* SiC (silicon carbide) (space group P63mc), 6H polytype, in tension along [2-1-10], other stresses relaxed: DFT (r2SCAN) d(Si–C) of the most stretched bond at tensile strain ε = 0% 1.886 angstrom, d(Si–C) of the most stretched bond at tensile strain ε = 1% 1.894 angstrom, d(Si–C) of the most stretched bond at tensile strain ε = 2.5% 1.907 angstrom, d(Si–C) of the most stretched bond at tensile strain ε = 5% 1.930 angstrom, d(Si–C) of the most stretched bond at tensile strain ε = 7.5% 1.955 angstrom, d(Si–C) of the most stretched bond at tensile strain ε = 10% 1.981 angstrom